Simulation summary

## Sr2CaIrSe6 [P2_1/c]
HSE06 results
computed band gap: 0.00 eV